Calculations on the aqueous cleavage of the Si-O bond of SiF-O at a corner of the cage Si4O6, whose other corners bear H (a cluster model of SiO2) by acid hydrolysis with H3O⁺ (3 added explicit waters, c(etchant) = 1 mol/L, along the associative path) with B3LYP-D4/C-PCM (remark: this method missed its lab check; probably too high, as the hydronium must stay beside the bond) yield a ΔG at 25 °C from the lower to the upper of the two points defining the ωB97M-V barrier of 60.5 kJ mol⁻¹.

With B3LYP-D4/C-PCM, we obtain for the Si–H bond-breaking reaction of Si(GeH₃)(SiH₃)₂–H, a cluster model for SiGe, with OH⁻(aq) (3 added explicit waters, c(etchant) = 1 mol/L, along the associative path) (remark: this method missed its lab check) a ΔG at 25 °C from the lower to the upper of the two points defining the ωB97M-V barrier of 98.0 kJ mol⁻¹.

With B3LYP-D4/C-PCM, we obtain for Ge-Ge bond cleavage in Ge(GeH₃)₃-GeH₃ (a cluster model of germanium) by OH⁻ in aqueous solution (microsolvated by 3 additional H2O, c(etchant) = 1 mol/L, direct path without an adduct) (remark: this method missed its lab check; ωB97M-V's barriers for Ge and SiGe are far above those from measured etch rates) a ΔG at 25 °C from the lower to the upper of the two points defining the ωB97M-V barrier of 121.0 kJ mol⁻¹.

Calculations on the aqueous cleavage of the Zn-O bond of Zn(OH)(H2O)2-OSn(OH)3 (a cluster model of an oxide of In, Ga, Zn or Sn, such as IGZO or ITO) by F⁻ (3 further explicit waters, etchant at 1 mol/L, a path on which the metal first binds the new group) with B3LYP-D4/C-PCM (remark: this method missed its lab check; the metal has fewer neighbors than in many solids, so may react far more easily than its film; the metal may hold too few waters; ωB97M-V's barriers on metals are below measured ones; forms with a further bridge, which can be much lower, were left out) yield a ΔG at 25 °C from the lower to the upper of the two points defining the ωB97M-V barrier of 38.5 kJ mol⁻¹.